Within DFT (r2SCAN), Ag2 Sb2 Se1 Te3 in I4/mmm (remark: doubtful: the cell and its end members may not have kept one structure) is found to have an energy of mixing from AgSbTe2 and AgSbSe2 in the P4/mmm structure of 9.368 meV/atom.